First-principles data

Sc3Pd2GaSn3 (space group P-6) by vdW-DF-C09 => enthalpy of formation -0.73 eV/atom
ordered InP0.2As0.6Sb0.2 (space group Imm2, no. 44) by MS-PBEl => enthalpy of formation -0.19 eV/atom
Ni2Te3 (space group R-3) by DFT (PBEsol) => enthalpy of formation -0.25 eV/atom
Cd2HfZrN4 (space group P2/m) by PET-MAD-S 1.6 (machine-learned potential) => enthalpy of formation -0.99 eV/atom
Hf8Ru3Pt (space group P4/mmm, no. 123) by r2SCAN meta-GGA => enthalpy of formation -0.57 eV/atom
Sr2NiPdTe4 (space group C2/m, no. 12) by r2SCAN meta-GGA => enthalpy of formation -0.96 eV/atom
Ti3Si (space group Fm-3m, no. 225) by DFT (PBEsol) => enthalpy of formation -0.37 eV/atom
SnP4S7 (space group P-3m1, no. 164) by vdW-DF-cx => enthalpy of formation -0.19 eV/atom